{"formula": "Al2S3", "sg": "R-3", "xc": "B3LYP", "calculated smallest direct gap [eV]": 3.843, "expt.": "Al2S3 (P61): band gap 4.1 eV"}
{"formula": "In2GaAlS6", "sg": "P-6m2", "case": "at 1 GPa", "xc": "LDA", "calculated smallest direct gap [eV]": 0.271}
{"formula": "InAlPAs", "sg": "Pmm2", "xc": "GW (G0W0@PBE)", "calculated smallest direct gap [eV]": 1.751}
{"formula": "cubic rubidium selenide", "case": "1 GPa", "xc": "GGA-PBEsol", "calculated smallest direct gap [eV]": 2.338}
{"formula": "Ba2SrTi3O9", "sg": "Cmmm", "case": "+2% biaxial strain in the (001) plane, other dimensions held", "xc": "mBJ", "calculated smallest direct gap [eV]": 2.779}
{"formula": "GeSi7", "sg": "P3m1", "xc": "WC", "calculated smallest direct gap [eV]": 1.055}
{"formula": "Ga3B3N5As", "sg": "Cm", "case": "+0.8% strain applied along the [100] axis", "xc": "HSE06@PBE", "calculated smallest direct gap [eV]": 1.468}
{"formula": "Li6MgO4", "sg": "P63mc", "xc": "GGA-PBEsol", "calculated smallest direct gap [eV]": 4.248}
{"formula": "hafnium silicate (HfSiO4)", "sg": "Ima2", "xc": "HSE06@PBE", "calculated smallest direct gap [eV]": 6.081}
{"formula": "KNaH2Te2", "sg": "Pm", "case": "under uniaxial strain of +3.6% in the [010] direction, other dimensions fixed", "xc": "GW (G0W0@PBE)", "calculated smallest direct gap [eV]": 3.743}
{"formula": "PbLaAlO4", "sg": "I4mm", "xc": "HSE06@PBE", "calculated smallest direct gap [eV]": 3.388}
{"formula": "SrAl2TiO6", "sg": "P4/mmm", "xc": "r²SCAN", "calculated smallest direct gap [eV]": 1.018}
{"formula": "SnSiC2", "sg": "P-4m2", "case": "+1.6% strain applied along the [100] axis", "xc": "HSE06", "calculated smallest direct gap [eV]": 2.603}
{"formula": "AuHO2", "case": "ultrathin sheet, -1.5% uniaxial strain along the shortest lattice vector", "xc": "PBE0@PBE", "calculated smallest direct gap [eV]": 4.490}
{"formula": "GeTi3O8", "sg": "R3m", "xc": "LDA", "calculated smallest direct gap [eV]": 3.495}
{"formula": "cesium hexafluorosilicate (Cs2SiF6)", "sg": "Fm-3m", "case": "2.5 GPa", "xc": "HSE06@PBE", "calculated smallest direct gap [eV]": 10.01}